Calculated properties

Q: What does HSE06+D3 give for ZrS2Br2 in C2/m?
A: The smallest first-neighbour distance of sulfur is 2.037 Å and the maximum distance from S to its first-shell neighbors is 2.037 Å.

Q: What does HSE06 hybrid DFT give for Cd4SSe3 in Pm?
A: The smallest first-neighbour distance of sulfur is 2.558 Å and the maximum distance from S to its first-shell neighbors is 2.579 Å.

Q: What does r2SCAN meta-GGA give for Hf2ZrS6 in Cm?
A: The smallest first-neighbour distance of sulfur is 2.512 Å and the maximum distance from S to its first-shell neighbors is 2.629 Å.

Q: What does r2SCAN meta-GGA give for CdHgS2 in C2 (+2.4% biaxial strain parallel to (010)) (remark: doubtful: two programs disagree under PBEsol)?
A: The smallest first-neighbour distance of sulfur is 2.405 Å.

Task: estimate the r2SCAN meta-GGA result for Pb2SSe in C2/m.
Answer: smallest first-neighbour distance of sulfur 2.998 Å and maximum distance from S to its first-shell neighbors 3.023 Å

Task: estimate the r2SCAN meta-GGA result for Cs5K3S2Se2 in Cm.
Answer: smallest first-neighbour distance of sulfur 3.321 Å and maximum distance from S to its first-shell neighbors 3.607 Å

Q: What does r²SCAN+D3(BJ) give for In3Ga3SSe5 in Cm?
A: The smallest first-neighbour distance of sulfur is 2.362 Å and the maximum distance from S to its first-shell neighbors is 2.388 Å.

Q: What does r2SCAN meta-GGA give for Sr2Hf3S8 in C2/m?
A: The smallest first-neighbour distance of sulfur is 2.481 Å and the maximum distance from S to its first-shell neighbors is 2.998 Å.

Task: estimate the HSE06 hybrid DFT result for RaS2 in C2/c.
Answer: smallest first-neighbour distance of sulfur 2.107 Å and maximum distance from S to its first-shell neighbors 2.107 Å

Q: What does DFT (PBEsol) give for CsVS2 in C2/c?
A: The smallest first-neighbour distance of sulfur is 2.220 Å and the maximum distance from S to its first-shell neighbors is 2.223 Å.

Task: estimate the r²SCAN+D3(BJ) result for Al4Se3S3 in Cm.
Answer: smallest first-neighbour distance of sulfur 2.201 Å and maximum distance from S to its first-shell neighbors 2.371 Å

Q: What does r2SCAN meta-GGA give for Zn4SSe3 in Cm?
A: The smallest first-neighbour distance of sulfur is 2.338 Å and the maximum distance from S to its first-shell neighbors is 2.371 Å.

Task: estimate the r²SCAN+D3(BJ) result for HfSn2S4Se2 in Cm.
Answer: smallest first-neighbour distance of sulfur 2.518 Å and maximum distance from S to its first-shell neighbors 2.679 Å

Q: What does DFT (PBEsol) give for Ac4Se3STe2 in Cm?
A: The smallest first-neighbour distance of sulfur is 2.934 Å and the maximum distance from S to its first-shell neighbors is 3.011 Å.

Task: estimate the r2SCAN meta-GGA result for PbS in P21/m.
Answer: smallest first-neighbour distance of sulfur 2.699 Å and maximum distance from S to its first-shell neighbors 3.333 Å

Task: estimate the r²SCAN+D3(BJ) result for TiPt2S3Se3 in Cm.
Answer: smallest first-neighbour distance of sulfur 2.329 Å and maximum distance from S to its first-shell neighbors 2.519 Å